Simulation summary

clean Al(111) surface, surface Al atom (bonded to 9 Al, and to C of the adsorbate; 0.1 Å above the adsorbate-free surface's top heavy atom; one of 2 alike) beside the adsorbed product of the step W(CO)5* → W(CO)4* + CO* (earlier: W(CO)6 dissociates at its bond to CO), adsorption density 0.91 nm⁻² by PBEsol ΔSCF on r2SCAN+rVV10 geometries (remark: its lab check passed, but had no case like this; the product may have lower forms) => binding energy of the Al 2p3/2 photoemission line (zero at the Fermi level, calibrated using one measured line) 72.86 eV, Al 2p3/2 CLS relative to the substrate component 0.21 eV
bare α-Al2O3(1-102), surface Al atom (bonded to 5 O, and to O of the adsorbate; 0.2 Å below the adsorbate-free surface's top heavy atom; one of 2 alike) beside reacted acetic acid (split into C2H3O2 (on Al) and H (on O)), coverage 0.82 per nm² by r2SCAN ΔSCF on r2SCAN+rVV10 geometries (remark: its calibration, in a metal, may not carry over; other products may be lower) => BE(Al 2p3/2) relative to E_vac of the surface prior to adsorption (single-line experimental calibration) 79.32 eV
clean (10-10) surface of AlN, surface Al atom (bonded to 3 N, and to O of the adsorbate; 0.1 Å above the adsorbate-free surface's top heavy atom) beside intact adsorbed hexafluoroacetylacetone (enol), adsorption density 1.08 nm⁻² by r2SCAN ΔSCF on r2SCAN+rVV10 geometries (remark: its lab check passed, but had no case like this; its calibration, in a metal, may not carry over; at best metastable, as a reacted form is lower) => BE(Al 2p3/2) relative to E_vac of the surface prior to adsorption (single-line experimental calibration) 78.61 eV